Calculated properties

LAK on r²SCAN geometries gives a Zn atom (bonded to 4 O; 3.44 Å from the defect) at interstitial H (charge -1; as H on metal; nearest metals Zn at 1.6 Å, Zn at 1.7 Å, In at 3.3 Å, Zn at 3.4 Å and Zn at 3.4 Å) in InGaZnO4 in a low-density amorphous state at 5.24 g/cm³ (remark: such values missed their lab check; a learned potential made the glass; usually not the lowest form at this charge) a quadrupole coupling C_Q of ⁶⁷Zn of -18.4 MHz.